HSE06-D3(BJ)//r2SCAN+rVV10 predicts that the reaction O-Mn(EtCp)* + H2O → O-Mn(OH)* + EtCpH (co-reactant's ligand exchange; following O-H* + Mn(EtCp)2 → O-Mn(EtCp)* + EtCpH; the grafted Mn is bonded to one O and one OH of the surface) on α-cristobalite SiO2(101) with 4.9 single silanols per nm² (1.63 nm² cell) (remark: not checked against measurements) has a binding energy before reaction (negative if bound) of -0.72 eV, a reaction energy with both reactants and products at infinite separation of 0.19 eV, a ΔE_rxn from the separated reactants to the adsorbed products, prior to desorption of -0.60 eV and an energy of desorption of the gaseous product of 0.79 eV. HSE06-D3(BJ)//r2SCAN+rVV10 gives the etch step (*Ge)2(*GeCl)GeCl + HF(g) → (*Ge)2GeClF + *GeHCl (HF breaking the Ge-Ge dimer bond) on chlorine-passivated Ge(100)-2×1 surface with one chlorine atom on each dimer atom (1.28 nm² cell) (remark: not checked against measurements) a binding energy of the reactant to the surface (negative if bound) of -0.24 eV.